formula & case & functional & remark & result \\
\hline
a regular La-O bond near the interface of amorphous La2O3 on amorphous SiO2 & 0.1 Å into the amorphous SiO2 from interface 1, total charge 0, reaction: La-O + H2O → La-OH + H-O & RPBE & one path at one site in one model; the bonds that change differ from those named; an end point may not be fully relaxed; not checked against measurements & E_IS − E(site⁰) − E(H₂O, gas) 0.01 eV; E_TS − E(site⁰) − E(H₂O, gas) 2.56 eV; final-state energy on the reaction path, measured from the unreacted neutral site and isolated H₂O 2.44 eV \\
an O vacancy near the interface of amorphous SiO2 on monolayer MoS2 & 3.2 Å into the amorphous SiO2 from interface 1, total charge 0, reaction: Si-Si + H2O → Si-OH + H-Si & HSE06+D3(BJ) & one path at one site in one model; an end point may not be fully relaxed; may include a change elsewhere in the stack; the reactants have a lower arrangement; not checked against measurements & E_IS − E(site⁰) − E(H₂O, gas) -0.49 eV \\